Simulation summary

Calculations on C4N5S3 (P-1, no. 2) (+1% biaxial strain in the (100) plane) with LDA yield a N(E) within ~0.4 eV of E_F of 0.183 states/eV per atom.

With LDA, we obtain for InZrSc5Sn (Amm2, no. 38) a N(E) within ~0.2 eV of E_F of 1.711 states/eV per atom.